- CuAl8 (space group I4/mmm): DFT-HSE06 wavenumber of the lowest-lying optical phonon at the Brillouin zone centre (negative if imaginary) 80.45 cm-1
- Fe1 Nb1 O6 Pb2 (space group Fm-3m), +2.4% [110] uniaxial strain, lateral dimensions fixed: DFT-HSE06 (remark: not the ground state) highest spin magnetic moment among all atomic sites 4.247 μB, strain energy 5.904 meV/atom, axial stress under uniaxial loading (tensile positive) 6.427 GPa [measured: unstrained PbFe0.5Nb0.5O3 (alloy, rhombohedral perovskite, R3): ordered moment = 0.8 μB (polycrystal, for Fe, 77 K, neutron diffraction)]
- Cu1 La1 S1 Te1 (space group R-3m): DFT-HSE06 calculated VBM–CBM gap 1.65 eV
- Cr2 S3 Se1 (space group P3m1): r²SCAN+D3(BJ) calculated VBM–CBM gap 0.24 eV
- Co1 Ni2 Ru1 Si8 (space group R-3m), ε_[1-100] = -1%, uniaxial: DFT-PBEsol mean atomic volume 13.2 Å^3/atom
- Ga3 Ir3 Nb1 Ta2 (space group Amm2), Amm2 atomic arrangement with 0% mixed pairs: DFT-r2SCAN DOS near EF (about ±0.4 eV) 0.348 states/eV per atom
- Cu2 La1 Li1 Ni2 (space group P-3m1), +2% (10-10) biaxial strain, out-of-plane dimension fixed: DFT-r2SCAN nearest-neighbor distance averaged over all atoms 2.521 Å, smallest first-neighbour distance of lanthanum 3.022 Å, maximum first-shell bond length around lanthanum 3.387 Å
- Pd4 Tl3 (space group R-3): DFT-HSE06 E_form -0.36 eV atom⁻¹
- As3 Nb2 P1 Si4 V2 (space group I4mm): DFT-r2SCAN mean atomic volume 15.0 Å^3/atom
- Au1 Ta1 (space group Cmme): MACE-MPA-0 (machine-learned potential) (remark: without LO-TO splitting) top zone-centre optical mode 138 cm-1
- Fe1 Ga1 Mn1 W1 (space group P-43m): DFT-r2SCAN E_form 0.12 eV atom⁻¹
- YZnSb (space group P63/mmc): PET-OMAD-S (machine-learned potential) (remark: without LO-TO splitting) top zone-centre optical mode 183 cm-1